First-principles data

Compound  Symmetry  Theory  Result
CuSScSe2Sn  No. 63  r2SCAN  occupation n_4p per Se atom 4.7; DOS-weighted average of E − E_VBM over occupied Se 4p states -2.95 eV; occupation n_3p per S atom 4.8; DOS-weighted average of E − E_VBM over occupied S 3p states -3.87 eV
BGa3N4  No. 8  r2SCAN  occupation n_4s per Ga atom 0.7; DOS-weighted average of E − E_VBM over occupied Ga 4s states -7.09 eV; occupation n_4p per Ga atom 0.9; DOS-weighted average of E − E_VBM over occupied Ga 4p states -3.61 eV; occupation n_2p per B atom 1.3; DOS-weighted average of E − E_VBM over occupied B 2p states -4.43 eV